DFT results

crystal, symmetry, system, functional, calculated bandgap [eV], experimental value
Rh2PtCu3, Amm2, +6.75% shear strain between [100] and [010], r2SCAN+SOC, 0.00, -
Ni3ZnC, Pm-3m, -, TM, 0.00, -
TiIr, Cmmm, -0.75% (001) biaxial strain, optB86b-vdW, 0.00, "unstrained TiIr (phase not stated): band gap 0 eV (a metal, no gap)"
TaNb2N3, P31m, -, hybrid DFT (HSE06), 0.00, -
CaLaAgSe3, P21/m, on the lattice of CaLaAgTe3, hybrid DFT (HSE06), 2.12, -
MgTlBiCl6, P312, -, r2SCAN+rVV10+SOC, 2.76, -
PrTeF, P4/nmm, -, hybrid DFT (HSE06), 0.98, -
PbSi4C5, R3m, -, hybrid DFT (HSE06), 0.66, -
RbLi2BiBr6, R-3, -, r2SCAN+D4, 3.80, -
BeCd2ZnTe4, R3m, +3% (0001) biaxial strain, hybrid DFT (HSE06), 1.85, -
In3AlPAs3, Pmm2, -, r2SCAN+SOC, 0.69, -
2H-WS2, P63/mmc, +2.25% uniaxial strain along [11-20], GFN1-xTB (tight binding), 1.65, "unstrained WS2 (layer-type, P63/mmc): band gap 1.35 eV"
Ca4Zn, I4/m, in the unit cell of Sr4Zn, DFT (r2SCAN), 0.00, -
AuSn, Pm-3m, -, LDA (VWN), 0.00, "AuSn (B8_1, P63/mmc): band gap 0 eV (a metal, no gap)"
B1 CdS, -, +1% axial strain along [111] at fixed cross-section, DFT (LDA), 0.00, "unstrained CdS (wurtzite, zincblende): band gap 2.42 eV (300 K, direct)"
Li2CdSnSe2Te2, C2, -, PBEsol+D3, 0.97, -